Calculated properties

## delafossite AgInO2 (R-3m), Te substituting for In, 1 in 7
DFT-LDA results
remark: doubtful: it includes the strain energy of another functional's geometry
substitutional energy: 3.07 eV

## Gd1 Os2 Si2 (I4/mmm), Mo atom occupying an Os lattice site, 1 out of 10
GGA-PBEsol results
substitutional energy: 0.94 eV

## Ac3 I1 O4 (P4/mmm), Te atom occupying an I lattice site, 1 out of 4
GGA-PBEsol results
substitutional energy: 2.20 eV

## Ca1 Ga3 Rh1 (I4mm), Si atom occupying a Ga lattice site (8-fold site), 1 out of 15
r2SCAN+SOC results
remark: doubtful: it includes the strain energy of another functional's geometry
substitutional energy: -0.05 eV

## Y5Ge2O12 (C2/m), F substituting for O (site 3 of 4), 1 in 24
DFT-LDA results
remark: doubtful: it includes the strain energy of another functional's geometry
substitutional energy: -3.16 eV

## ordered In0.5Al1.5NP (Pm), Si atom occupying an In lattice site, 1 out of 4
GGA-PBEsol results
substitutional energy: -0.70 eV

## ZrSnS2Se2 (P-1), Bi substituting for Sn, 1 in 4
r2SCAN+D3(BJ) results
substitutional energy: 0.85 eV

## Al1 Ti2 W1 (Fm-3m), Nb atom occupying a Ti lattice site, 1 out of 16
r2SCAN+SOC results
substitutional energy: 0.19 eV

## AgSn2Sb (R-3m), Bi substituting for Sn, 1 in 14
GGA-PBEsol results
substitutional energy: 0.12 eV

## O1 Sc1 Zr3 (R-3m), Hf atom occupying a Zr lattice site, 1 out of 21
r2SCAN meta-GGA results
substitutional energy: 0.18 eV

## L12 PtNi3 (Pm-3m), Cu atom occupying a Pt lattice site, 1 out of 8
BEEF-vdW results
remark: doubtful: it includes the strain energy of another functional's geometry
substitutional energy: 0.43 eV

## D011 NiAl3, As atom occupying an Al lattice site (3-fold site), 1 out of 24
HSE06 hybrid DFT results
substitutional energy: 0.75 eV